Calculated properties

At the RPBE on r²SCAN geometries level, nitrogen-site silicon in tantalum heminitride [P3̄1m, no. 162] (lowest of the nonequivalent sites, elemental-reference or zero-vacancy-energy bounds for the rich limits, equilibrium with other compounds disregarded) (remark: not checked against measurements) shows a Si impurity formation energy in the Ta-rich limit, referenced to bulk Si of 2.04 eV and a Si impurity formation energy in the N-rich limit, referenced to bulk Si of 4.39 eV.
According to r²SCAN with HSE06 band edges, fluorine-site hydrogen in rhombohedral yttrium oxide fluoride [R3̄m, no. 166] (remark: the carriers may be the host's own; a charge may not be stable) has a lowest stable charge state q of -2 e.